Calculations on tetragonal CuPdPtHf (I-4m2) with PET-MAD-S 1.6 (machine-learned potential) (remark: without LO-TO splitting) yield a top optical phonon of 182 cm-1. Calculations on a (100) slab of tetragonal InPt3 (I4/mmm) (6.1-Å-thick slab) with r²SCAN+SOC yield a work function of 5.05 eV. With DFT-HSE06, we obtain for the neutral Cu interstitial (Cu(i)) in trigonal WNbSi3C5 (P3m1) (cell size N_atoms = 40) (remark: doubtful: the cells may differ in a second way, such as a distortion that only some of them made, so their differences needn't come from the stated change) a density of states within about 0.4 eV of the Fermi level of 0.144 states/eV per atom. With DFT (LDA), we obtain for a (111) slab of cubic GaTi3 (Pm-3m) (11.5-Å-thick slab) (remark: doubtful: it includes the strain energy of another functional's geometry) a surface energy of 2.18 J/m2. Calculations on MgGa2SnN4 (I-42m) with SG4 yield a calculated widest gap near the Fermi level of 1.189 eV and a calculated gap between filled and empty levels of 1.189 eV. With DFT-r2SCAN, we obtain for a (100) slab of orthorhombic Au2SrSiSe4 (I222) (9.8-Å-thick slab) an ionization energy of 5.38 eV. Calculations on a (11-20) slab of rhombohedral ordered AlP0.2As0.2Sb0.6 (R3m) (6.3-Å-thick slab) with DFT-HSE06 yield a calculated band gap of 0.67 eV. With DFT-HSE06, we obtain for In replacing Si (InSi) (site 2 of 2) in rhombohedral TiW2Si2C5 (R3m) (substitution level 1/8) a substitution energy of 2.24 eV.